Mg2Pd3Ga (P-3m1) | HSE06 | calculated band gap: 0.0 eV
W3TaGeSi7 (P4mm, no. 99) | PET-MAD-S 1.6 (machine-learned potential) | single-crystal elastic constant C44: 178.1 GPa | Poisson's ratio (Voigt–Reuss–Hill average): 0.168 | polycrystalline P-wave velocity: 6.321 km/s | aggregate shear-wave velocity VS: 3.994 km/s | θD from the mean sound velocity: 546.2 K
TiS2 (P63mc), +2.4% biaxial strain in the (0001) plane, other dimensions held | OFR2 | calculated band gap: 0.4 eV; vs experimental value: unstrained TiS2 (CdI2 type, P-3m1): band gap = 0.3 eV (single crystal)
ordered PdSi0.75Ge0.25 (Pm, no. 6) | SevenNet-0 (machine-learned potential) (remark: doubtful: it relaxed to a cell whose proportions differ from the given one's by over 8%) | minimum optical phonon frequency ω_min at the Γ point (imaginary modes negative): 64.79 cm⁻¹
Nb2Mo5W (I4/mmm) | LAK (remark: doubtful: it includes the strain energy of another functional's geometry) | formation energy per atom: 0.0 eV atom⁻¹
TaNb3V4Al4 (Pmm2, no. 25), +0.5% biaxial strain in the (001) plane | r²SCAN+SOC | near-Fermi-level density of states (DOS, window half-width ≈ 0.4 eV): 0.816 states/eV per atom | E_strain: 0.689 meV per atom | half-trace of the in-plane stress tensor (compression negative): 1.521 GPa
CaZnAl4 (F-43m) | r2SCAN | near-Fermi-level density of states (DOS, window half-width ≈ 0.2 eV): 0.425 states/eV per atom | direction-averaged Drude plasma frequency: 6.264 eV | (ρλ)_avg over directions: 11.48 10⁻¹⁶ Ω m²
MoRu3 (P63/mmc, no. 194) | LDA (remark: doubtful: it includes the strain energy of another functional's geometry) | formation energy per atom: -0.1 eV atom⁻¹
Heusler MnPd2In, +1.5% biaxial strain in the (001) plane, other dimensions held | LDA | near-Fermi-level density of states (DOS, window half-width ≈ 0.2 eV): 0.510 states/eV per atom | Fermi-surface average of vF: 6.308 10⁵ m/s | spin polarization around the Fermi energy: -25.84 % | largest on-site spin moment: 3.711 μ_B | E_strain: 6.772 meV per atom | half-trace of the in-plane stress tensor (compression negative): 4.691 GPa; vs experimental value: unstrained MnPd2In (cubic, Fm-3m): ordered moment = 4.3 μB (for Mn, 4.2 K)
LaYSe4 (C2/m, no. 12) | PET-OMAD-S+D3(BJ) (machine-learned potential) | formation energy per atom: -1.5 eV atom⁻¹
Zr2SnS6 (P-3m1, no. 164) | M06-SX | calculated band gap: 2.0 eV
InCl2Br (C2/m) | PET-OMat-S+D3(BJ) (machine-learned potential) (remark: without LO-TO splitting) | highest phonon wavenumber at q = 0 (without LO–TO splitting): 269 cm⁻¹